First-principles data

low-density amorphous InGaZnO4 (5.24 g/cm³) containing one interstitial N2 molecule, E_F = E_CBM, with respect to N2(g), site bordering a void, geometry at charge 0: N2 molecule, both N atoms without metal bonds by HISS (remark: a learned potential made the glass; not checked against measurements; without dispersion; one site in one model) → ΔE_f (charge 0) 0.03 eV
SiSiSi on Mo(110) by rev-vdW-DF2 (remark: this method missed its lab check) → formation energy (reference species: SiH4(g), H2(g)) -3.36 eV
atomic H adsorbed on Ru(10-15) precovered with 11.8 O per nm², 1.35 nm² cell by optB88-vdW//rev-vdW-DF2 (remark: the same calculation in rev-vdW-DF2 missed its lab check on clean surfaces; the search may have missed a lower arrangement of the layer) → formation energy referenced to gas-phase H2 -0.02 eV, change in E_ads with respect to the pristine surface (positive = less strongly bound) 0.59 eV
H interstitial near the amorphous HfO2/amorphous InGaZn4O7 interface, d = 1.6 Å from interface 2 into a-InGaZn4O7, bonding: 1 O (q = +1), 1 Hf + 2 Zn (q = -1), E_F = VBM of a-InGaZn4O7, reference: molecular H2 by HSE06 hybrid DFT (remark: one site in one model; its depth differs with its charge; not checked against measurements) → ΔE_f, charge state -1 4.24 eV
SiH2 on Ir(111) by optB88-vdW//rev-vdW-DF2 (remark: the same calculation in rev-vdW-DF2 missed its lab check) → formation energy (reference species: SiH4(g), H2(g)) -1.61 eV
CCO on Co(0001) by optB88-vdW//rev-vdW-DF2 (remark: the same calculation in rev-vdW-DF2 missed its lab check) → E_f [CH4(g)/H2O(g)/H2(g) reference] 2.92 eV
F_O in amorphous Ga-Zn oxide (Ga:Zn = 1:1), Fermi level at the conduction band edge, reference states ½F2 and ½O2, oxygen site with original nearest neighbors Ga (1.89 Å) and Zn (1.94, 1.97, 2.05 Å) by HSE06 hybrid DFT (remark: a learned potential made the glass; not checked against measurements; one site in one model; includes a lasting rearrangement of the glass) → ΔE_f (charge +1) 0.15 eV, ΔE_f (charge -1) -0.08 eV
interstitial O in amorphous In-Ga-Zn-O with an In:Ga:Zn atomic ratio of 3:1:1, at a site where it rests at charge 0 as a peroxide ion, with O bonded to In at 2.23 Å, In at 2.26 Å, and O bonded to In at 2.08 Å, Ga at 2.14 Å, Fermi level at the conduction band minimum, against ½O2 by HSE06 (relaxed in HSE06) (remark: a learned potential made the glass; not checked against measurements, and a related check on crystals missed; one site in one model) → ΔE_f (charge 0) 0.52 eV, ΔE_f (charge -1) 0.77 eV, ΔE_f (charge -2) 0.00 eV